Task: estimate the SevenNet-l3i5 (machine-learned potential) result for Ga2PAs in R3m (on the lattice of In2PAs).
Answer: wavenumber of the lowest-lying optical phonon at the Brillouin zone centre (negative if imaginary) 81.05 cm-1